Simulation summary

crystal & space group & system & theory & remark & minimum Al-Al distance [Å] & lower of the 2 distinct atomic magnetic moments [Bohr magnetons] & atomic magnetic moment, the higher of its 2 distinct values [Bohr magnetons] & shortest aluminum-vanadium distance [Å] \\
\hline
VAl$_3$ & I4/mmm, tetragonal & (101) surface plane, D0_22 structure, 17.0 Å slab relaxed in a 1×1 surface cell, cleaved between planes 0.85 Å apart, Al-terminated on both sides, one face, outermost Al atom & r2SCAN & r2SCAN probably overstates the clean faces' magnetism & 2.691 & 0.04 & 0.07 & 2.618 \\